According to r2SCAN+rVV10 with HSE06 band edges, Pnma TiSi(110) on I41/amd TiO2(101) (remark: this method failed a lab check: a barrier's change between two metals on one substrate) has a Φ_Bn of 0.195 eV and a Φ_Bp of 3.40 eV.

According to r2SCAN+rVV10 with HSE06 band edges, BN on BiClTe (remark: this method failed a lab check: barrier for holes) has a VBM of the bottom layer relative to the top layer of 0.773 eV.

According to r2SCAN+rVV10 with HSE06 band edges, cubic YbIn(111) on hexagonal barium aluminate (0001) (remark: this method failed a lab check: a barrier's change between two metals on one substrate) has a Φ_Bn of 0.398 eV and a Φ_Bp of 5.24 eV.

At the r2SCAN+rVV10 level, a bismuth tellurobromide/HfSSe van der Waals heterostructure shows an interface binding energy of 11.1 meV/Å^2, a vdW gap width of 3.44 Å and an interfacial dipole step ΔV of -0.0319 eV.